- SrLaIn2 (P4/mmm): r2SCAN magnitude of e²qQ/h at the La site 21.0 MHz, highest-frequency La NQR line 4.49 MHz, Vzz(In) 3.82 ×10²¹ V/m², EFG asymmetry parameter η at the In site 0.72, magnitude of e²qQ/h at the In site 71.4 MHz, highest-frequency In NQR line 11.4 MHz
- monoclinic Rb2TcI4Cl2 (No. 12): r²SCAN+rVV10 magnitude of e²qQ/h at the Tc site 16.4 MHz, highest-frequency Tc NQR line 2.73 MHz, Vzz(I) 48.2 ×10²¹ V/m², EFG asymmetry parameter η at the I site 0.11, magnitude of e²qQ/h at the I site 801 MHz, highest-frequency I NQR line 240 MHz